Simulation summary

SevenNet-0 (machine-learned potential) run on Ti4GaC2As (P-6m2, No. 187) (remark: without LO-TO splitting) finished: highest-frequency Γ mode without LO–TO splitting = 527 cm-1